Computed values

1. amorphous Zn19Te81 oxide: r2SCAN+rVV10 (remark: a learned potential made the glass) harmonic c$_V$ at 500 K 0.439 J g⁻¹ K⁻¹, harmonic c$_V$ at 600 K 0.451 J g⁻¹ K⁻¹
2. amorphous In19Sn11Se70: r2SCAN+rVV10 (remark: a learned potential made the glass) volumetric mass density 5.18 g/cm³
3. a-InZnSnO$_x$ (In:Zn:Sn = 61:30:9): r2SCAN+rVV10 (remark: a learned potential made the glass) harmonic c$_V$ at 500 K 0.445 J g⁻¹ K⁻¹, harmonic c$_V$ at 600 K 0.457 J g⁻¹ K⁻¹
4. amorphous Al79Nb21 oxide: r2SCAN+rVV10 (remark: a learned potential made the glass) site-averaged Al Born charge 2.97 e, site-averaged Nb Born charge 5.25 e, site-averaged O Born charge -2.01 e